{"formula": "Cl at the Σ3 (111)[1-10] symmetric tilt grain boundary in fcc Rh", "case": "one solute atom per 0.75 nm²", "xc": "RPBE", "remark": "the same calculation in r2SCAN missed its lab check", "E_seg,min (from a bulk Rh substitutional site, negative if bound) [eV]": -0.10}